compound	space group	method	result
Cs2LuF5	C2/m, #12	r2SCAN meta-GGA	1D u_rms(Cs) at 298 K 0.139 Å; 1D u_rms(Lu) at 298 K 0.103 Å; 1D u_rms(F) at 298 K 0.161 Å
Ba2Cu2FeF12	P-1, #2	PBEsol+U	max. polar LO freq. 682 cm-1
LiBeP	P4/nmm, #129	r2SCAN meta-GGA	u_rms,∥c(Li, 298 K) 0.118 Å; u_rms,⊥c(Li, 298 K) 0.144 Å; u_rms,∥c(Be, 298 K) 0.095 Å; u_rms,⊥c(Be, 298 K) 0.091 Å; u_rms,∥c(P, 298 K) 0.078 Å; u_rms,⊥c(P, 298 K) 0.078 Å
Y2RhSbO7	Imma, #74	r2SCAN meta-GGA	electronic part of the relative permittivity (εel) 5.04; ε0 − ε∞ 10.2; RI 2.25; birefringence δ 0.091; sub-bandgap reflectance 0.147; electronic polarisability 18.4 Å³ per formula unit